Simulation summary

According to PET-OMat-S (machine-learned potential), ThAu₂Al₂ (#129) ((110)-plane biaxial strain: -0.75%) (remark: without LO-TO splitting) has a highest zone-center phonon frequency of 340 cm-1.